Calculated properties

formula; symmetry; case; theory; remark; result
isolated neutral Be–Zr atom pair; -; most stable electronic state found, E = 0 for the dissociated atoms; scalar-relativistic r2SCAN; "not checked against measurements; r2SCAN's free Zr atom has a configuration that isn't the lowest in CCSD(T)"; "two-body interaction energy at 1.3 Å separation 9.003 eV; two-body interaction energy at 1.4 Å separation 6.082 eV; two-body interaction energy at 1.5 Å separation 4.159 eV; two-body interaction energy at 1.6 Å separation 2.791 eV; two-body interaction energy at 1.8 Å separation 0.877 eV; two-body interaction energy at 2 Å separation -0.356 eV"
Σ3 (111)[1-10] symmetric tilt grain boundary in rock-salt TiN; -; -; RPBE; not checked against measurements; interfacial work of separation 5.56 J/m²
B2 nickel beryllide; -; -; r²SCAN; "not checked against measurements; the lattice has imaginary phonons at 295 K in one or more functionals"; "spin-summed Fermi surface area 40.0 Å⁻²; Fermi velocity averaged over the Fermi surface 6.61 ×10⁵ m/s; DOS at EF 0.606 states/(eV atom)"
bare RuAl(110) surface; -; "O atom (in C6H15O3Si; bonded to C and Si, and to Ru of the surface) of reacted Si(OEt)4 (split into C6H15O3Si (on Al and Ru) and C2H5O (on Al and Ru)), surface coverage 1.00 nm⁻²"; r2SCAN ΔSCF on r2SCAN+rVV10 geometries; "not checked against measurements; other products may be lower"; "core-level O 1s binding-energy shift (relative to O bonded to C and Si in gaseous Si(OEt)4, after adding the adsorbate-free surface's work function) -0.61 eV; initial-state part of the O 1s shift (relative to O bonded to C and Si in gaseous Si(OEt)4, after adding the adsorbate-free surface's work function) 1.99 eV; final-state (screening) part of the O 1s shift (relative to O bonded to C and Si in gaseous Si(OEt)4, after adding the adsorbate-free surface's work function) -2.60 eV"
Ni-substituted polar orthorhombic Hf0.5Zr0.5O2 with Ni on 6.25% of cation sites and 3.12% of the O sites vacant to compensate it; -; fully relaxed, single Hf15Zr15Ni2O62 SQS; r2SCAN+rVV10; -; "average QTAIM atomic charge of Ni 1.30 e; average QTAIM atomic charge of Hf 2.72 e; average QTAIM atomic charge of Zr 2.69 e; average QTAIM atomic charge of O -1.35 e"
aqueous conversion of [Cu(C2H4NO2)(H2O)] (distorted T-shaped, singlet, ligand bound by 1 amine N and 1 carboxyl O) to [Cu(C2H4NO2)(H2O)2] (T-shaped, singlet, ligand bound by 1 amine N); -; "balanced by liquid water; ligand, in any protonation state: glycinate"; LC-ωPBE-D3(BJ)/SMD//B3LYP-D4 with no outer waters; not checked against measurements; standard Gibbs energy difference (products − reactants) at 25 °C 19.6 kJ/mol
6-atom platinum nucleus on the clean AlN(10-10) surface; -; before reaction with the surface; rev-vdW-DF2; "the same calculation in r2SCAN+rVV10 missed its lab check; a larger cell may hold a lower, longer shape"; energy of the heaped or upright form less the flat-lying form 0.18 eV
ordered Hf0.5Zr0.5O2; Pc, #7; lanthanum-for-hafnium substitution, polar orthorhombic phase, Hf and Zr in alternate (001) planes, charge 0, spin 1/2, about C1 symmetry, nucleus: Hf with 7 O at 2.02 to 2.23 Å, 2.2 Å from the atom with the most spin; r2SCAN on HSE06 geometries; "a lower, rearranged state exists; the defect's images may have set the spin's place; the isotropic part lacks core polarization"; "Hf-177 isotropic HFCC -21.5 MHz; ¹⁷⁷Hf anisotropic hyperfine parameter b (A∥ = a + 2b) -0.67 MHz"
6.25 cat.% Y-doped monoclinic (P21/c) ZrO2 with charge-compensating vacancies on 1.56% of the oxygen sites and the dopants filling consecutive cation planes perpendicular to the c axis of the polar phase; -; no applied stress or strain, modeled with a Zr30Y2O63 cell; r²SCAN; -; "shortest pseudocubic lattice parameter 5.181 Å; intermediate edge length of the pseudocubic cell 5.231 Å; longest pseudocubic axis 5.350 Å"
tetragonal (P42/nmc) Hf0.5Zr0.5O2; -; clamped to the polar phase's (101) plane at +3% biaxial strain, in its own lowest orientation, one quasi-random Hf16Zr16O64 cell; DFT-LDA; "not checked against measurements; the tetragonal cell is distorted, and is tetragonal only on average"; "shortest pseudocubic lattice parameter 5.015 Å; intermediate edge length of the pseudocubic cell 5.134 Å; longest pseudocubic axis 5.147 Å"
HfPdGa; P-62c, #190; geometry optimized at the r²SCAN level; HSE06 + Boltzmann transport with a constant mean free path; not checked against measurements; "transverse Lorentz-force magnetoresistance Δρ/ρ (mean over three axes, B × MFP = 100 T nm) 2.1 %; transverse Lorentz-force magnetoresistance Δρ/ρ (mean over three axes, B × MFP = 1000 T nm) 51 %; relative resistivity change from orbital motion in a longitudinal magnetic field, averaged over three axes at Bℓ = 100 T nm 1.1 %; relative resistivity change from orbital motion in a longitudinal magnetic field, averaged over three axes at Bℓ = 1000 T nm 27 %"
gaseous ZrH2; -; name: zirconium dihydride; ωB97X-D3(BJ); -; "Hirshfeld charge on Zr 0.42 e; Hirshfeld charge on each H atom -0.21 e; unpaired spin population on zirconium from Hirshfeld analysis 1.98; unpaired spin population on each hydrogen from Hirshfeld analysis 0.01"
aqueous reaction H2O2 + H16OSi10 (SMILES O[Si]12[SiH2][SiH]3[SiH2][SiH]([SiH2][SiH]([SiH2]3)[SiH2]1)[SiH2]2) → H2O + H16O2Si10 (SMILES O[Si]12O[SiH2][SiH]3[SiH2][SiH]([SiH2][SiH]([SiH2]3)[SiH2]1)[SiH2]2); -; 1 M undissociated species in pure water, implicit solvent only; r2SCAN-D4/SMD//B3LYP-D4; checked against only a few measurements; free-energy change ΔG from reactants to products at 25 °C -487.7 kJ/mol
non-crystalline Si3N4 with areal densities of 4.3 F and 4.3 NH per square nanometre; -; reaction N-H* + HfCp(NMe2)3 → N-Hf(C5H5)(NMe2)2* + HNMe2 (HfCp(NMe2)3 = (cyclopentadienyl)tris(dimethylamido)hafnium), 10 Pa gas pressure, 1.16 nm² cell; transition-state theory on HSE06-D3(BJ)//r2SCAN+rVV10; "r2SCAN+rVV10 missed its lab check on sticking probabilities; crowded by its periodic images; its edge-sharing tetrahedra may be unusually reactive; one patch of a glass that a learned potential made; other bonds change too; the adsorbed molecule has a nearly broken bond; the slab has a lower form"; "kB T² d ln k/dT for the reaction from the adsorbed state at 250 °C 0.57 eV; log10 k_fwd (k_fwd in s⁻¹, adsorbed reactant) at 250 °C 7.0"
gas-phase reaction Si(vinyl)4 → Si(vinyl)3 + vinyl; -; -; r2SCAN-D4//PBE0-D3(BJ); not checked against measurements; bond dissociation energy at 298 K (as an enthalpy) 351.2 kJ/mol
hafnon (hafnium silicate); -; phosphorus at an interstitial site; r2SCAN with HSE06 band edges; a lower state may be missing; "ZPL of the conduction-band-to-defect transition (initial charge state +2) 3.80 eV; structural relaxation energy after a defect of charge +2 captures an electron 1.29 eV; ⟨ħω⟩ (e⁻ capture, initial q = +2) 77 meV; lower bound on the HR factor for electron capture at charge +2 16.9; classical electron capture barrier for charge state +2 1.23 eV; emission bandwidth at 300 K for electron capture by a center of charge +2 0.78 eV"
an adlayer of atomic P on Si-terminated tetragonal MoSi2(112); -; 1.24 nm² cell; rev-vdW-DF2; the surface itself rearranges; "electron work function at a surface coverage of 7.3 nm⁻² 5.24 eV; layer-averaged Bader charge of the adsorbates at a surface density of 7.3 nm⁻² -0.98 e"
La2Au; Pnma, #62; r2SCAN cell and atomic positions, with c > a > b; r2SCAN + Boltzmann transport with a constant relaxation time; "this method missed its lab check on Hall coefficients for a constant mean free path; a component's sign depends on the scattering that is assumed; so anisotropic that a polycrystal's value can lie far from the mean"; "ordinary low-field Hall coefficient RH for B ∥ a at 295 K (negative for electrons) 2.48 ×10⁻¹⁰ m³/C; 295 K ordinary Hall coeff. (low field, B along b, − for electrons, + for holes) 5.86 ×10⁻¹⁰ m³/C; low-field ordinary Hall coefficient RH at 295 K for B ∥ c 0.213 ×10⁻¹⁰ m³/C; orientationally averaged weak-field ordinary Hall coefficient at 295 K 2.85 ×10⁻¹⁰ m³/C"
gas-phase electron-impact dissociative ionization Al(PH3) + e⁻ → Al⁺ + PH3 + 2e⁻; -; -; ωB97M-V//ωB97X-D3(BJ); not checked against measurements; 0 K thermochemical limit for the reaction 5.89 eV
CH3CH(CH3)N(a) → CH3C(CH3)N(a) + H(a) on NiAl(110)-Al/Ni; -; -; RPBE//rev-vdW-DF2; not checked against measurements; ΔE_rxn (species adsorbed separately) 0.43 eV
the gas-phase dissociative electron attachment e⁻ + nBuNH2 → NH2CH2CH2⁻ + C2H5; -; parent molecule: butylamine; ωB97M-V//ωB97X-D3(BJ); not checked against measurements; 0 K thermochemical limit for the reaction 3.47 eV
gas-phase reaction [AlMe2(SH)]2 → 2 AlMe2(SH); -; -; ωB97M(2)//PBE0-D3(BJ); not checked against measurements; dissociation enthalpy at 298 K 153.2 kJ/mol
interstitially incorporated Cu in H-containing amorphous SiOCN (11% H); -; averaged over the lowest-energy site in each cell; PBEsol on r2SCAN geometries; "not checked against measurements; the glass is a bond-switching model"; "transition level ε(+1/0) measured from the VBM 2.23 eV; transition level ε(0/-1) measured from the VBM 2.33 eV"
substitutional nitrogen impurity (N_O) in amorphous InGaZnO4 prepared by melt quenching at 3 K/ps; -; O site originally coordinated by Ga (1.82 Å), Zn (1.91 Å) and In (2.07 Å), EF at the CBM, referenced to ½N2 and ½O2; DD-PBE0; "a learned potential made the glass; not checked against measurements, and a related check on crystals missed; one site in one model"; "energy required to form the defect in charge state +1 5.76 eV; energy required to form the defect in charge state -1 3.70 eV"
Mo(110), with half a layer of O in threefold hollows (2×1); -; "surface Mo atom (bonded to 2 O and 10 Mo, and to N of the adsorbate; 1.0 Å below the adsorbate-free surface's top heavy atom) beside reacted HfCp(NMe2)3 (split into C9H17HfN2 (on Mo and O) and C2H6N (on Mo)), coverage 0.89 per nm²"; r2SCAN+rVV10; other products may be lower; "minimum bond distance r_min(Mo–O) 2.05 Å; longest Mo–O bond 2.16 Å; minimum Mo–Mo bond length 2.59 Å; largest bonded Mo–Mo distance 3.28 Å; distance from surface Mo to the bonded N atom of the adsorbate 2.22 Å"
diamond cubic Si; Fd-3m; As on Si's site next to interstitial O, in its lowest form at each charge; HSE; -; "hydrostatic strain-induced shift in formation energy for charge state q = +1 at ΔV/V = -1.5%, with EF at the valence band maximum 132 meV; hydrostatic strain-induced shift in formation energy for charge state q = +1 at ΔV/V = +1.5%, with EF at the valence band maximum -129 meV; change in defect formation energy at -2% biaxial strain in the (001) plane, most favorable orientation, charge state +1, Fermi level at the VBM 312 meV; change in defect formation energy at +2% biaxial strain in the (001) plane, most favorable orientation, charge state +1, Fermi level at the VBM -52 meV; E_form(ε = -1%) − E_form(ε = 0), uniaxial σ ∥ [110], q = +1, EF = EV, lowest-energy orientation 71 meV; E_form(ε = +1%) − E_form(ε = 0), uniaxial σ ∥ [110], q = +1, EF = EV, lowest-energy orientation -64 meV"
a-Al2O3 with an OH site density of 7.2 sites/nm²; -; "reaction [C3H4F3S]* + MoCl5 → Cl* + [C3H4F3S]MoCl4 at a full inhibitor layer of CF3C2H4SH (bound by CF3C2H4SH + OH* → C3H4SF3* + H2O; 2.7 per nm²), 10 Pa gas pressure, 1.11 nm² cell"; transition-state theory on r2SCAN+rVV10; "not checked against measurements; no saddle was found; one patch of a glass that a learned potential made; the products lie above the transition state; the slab has a lower form; with estimated vibrations"; log10 of the reactive sticking probability at 400 °C 0.0
dissociation of adsorbed CH3NHCH2 into adsorbed CH3NHCH and an adsorbed H atom on Ni-terminated δ-Ni2Si(100) (axes b < a < c); -; -; harmonic transition-state theory on rev-vdW-DF2; this method missed its lab check on barriers; "lg(k_fwd/s⁻¹) at 200 °C 6.7; lg(k_fwd/s⁻¹) at 300 °C 7.9; lg(k_fwd/s⁻¹) at 400 °C 8.7; common logarithm of the rate constant of the back reaction in s⁻¹ per site, at 300 °C and unit coverages 9.3"
initially clean Cu(110) after adsorption of 16.7 F atoms per nm²; -; reaction 1/2 F2(g) → F(surface), 0.72 nm² surface cell; rev-vdW-DF2//r2SCAN+rVV10; "r2SCAN+rVV10 missed its lab check; a rebuilt layer, which a real surface needn't reach"; "coverage-averaged reaction energy, 0 → this coverage -2.64 eV; mean reaction energy between 11.2 nm⁻² and this coverage -2.32 eV"
amorphous In-Zn-O with In:Zn = 1:5; -; "O atom (bonded to 5 Zn; 2.62 Å from the defect) at interstitial H (charge -1; as H on metal; nearest metals Zn at 1.6 Å, In at 2.1 Å, Zn at 2.6 Å, Zn at 3.2 Å and Zn at 3.2 Å)"; LAK on r2SCAN geometries; "such values missed their lab check; a learned potential made the glass; usually not the lowest form at this charge"; electric quadrupole coupling constant C_Q of the O-17 nucleus 2.35 MHz
reactant complex of the gas-phase reaction Ru(EtCp)(dmpd) + Si(OH)(NH2)3 → Ru(OSi(NH2)3)(EtCp) + Hdmpd; -; "singlet; second reactant: a molecular model of a silanol on nitride; surface modeled: silicon nitride; Hdmpd: 2,4-dimethyl-1,3-pentadiene, dmpd: 2,4-dimethylpentadienyl"; PBE0-D3(BJ)//ωB97X-D3(BJ); not checked against measurements; enthalpy relative to the separated reactants at 298 K -36.7 kJ/mol
gas-phase reaction InCl2(OtBu) → InCl2(OH) + Me2C=CH2; -; -; PBE0-D3(BJ); not checked against measurements; "ΔH‡ (298 K), one step 222.5 kJ/mol; one-step entropy change on activation at 298 K and 1 bar 17 J/(mol K)"